| Formula | Space group | System | Method | Remark | Result |
|---|---|---|---|---|---|
| CdMg2O4Sn | Imm2 | - | DFT-PBEsol | - | hole mass (harmonic mean over directions) 0.442 m_e |
| B3AlP2Sb2 | Amm2 | +5.4% shear strain between [100] and [010] | DFT-r2SCAN | - | density of states within about 0.2 eV of the Fermi level 0.145 states/eV per atom; energy relative to the unstrained cell 7.061 meV/atom; shear stress 2.551 GPa |
| O7SiV2Zn2 | P-421m | - | PBE+U | - | lattice constant a 7.791 Å; lattice constant c 5.258 Å |
| PbSiSn2 | Pmm2 | biaxial ε∥ = +0.75%, (001) plane | DFT-PBE | doubtful | density of states within about 0.2 eV of the Fermi level 0.138 states/eV per atom |
| NaYZr2O6 | Amm2 | at 3 GPa | DFT-PBE | - | volume 14 Å³/atom |
| Cd2F6Pb | I4/mmm | - | DFT-PBE | - | mean electron effective mass 0.46 m_e |
| LaTaO4 | R-3m | - | DFT-PBE | - | density 8.451 g/cm³; mean distance to the nearest neighbour 2.143 Å; lattice constant a 3.803 Å; lattice constant c 18.07 Å; mean distance from the La site to its 8 nearest neighbours 2.468 Å |
| Mn3Te4 | R-3m | - | rev-vdW-DF2 | - | net magnetic moment 0.5 μB/atom |